bilayer of PtSSe (Se-Pt-S from the bottom) on PtSSe (S-Pt-Se from the bottom) in AbC BcA stacking, atomic planes listed from the bottom, A/B/C for anions and a/b/c for cations by optB86b-vdW (remark: not checked against measurements) → wavenumber of the rigid-layer shear mode 13.2 cm⁻¹, layer-breathing phonon frequency with the layers treated as rigid 27.2 cm⁻¹
bilayer of GaSe-type GaInSe2 (Se-Ga-In-Se from the bottom) in AbbA CbbC stacking, atomic planes listed from the bottom, A/B/C for anions and a/b/c for cations by r²SCAN+rVV10 (remark: rough, as the fitted sliding curve is poor) → wavenumber of the rigid-layer shear mode 12.7 cm⁻¹
a bilayer of SnSSe (Se-Sn-S from the bottom) on SnSSe (S-Sn-Se from the bottom) in AbC AbC stacking, sites lettered from the bottom, anions in capitals by rev-vdW-DF2 (remark: not checked against measurements) → wavenumber of the rigid-layer shear mode 18.7 cm⁻¹, layer-breathing phonon frequency with the layers treated as rigid 28.7 cm⁻¹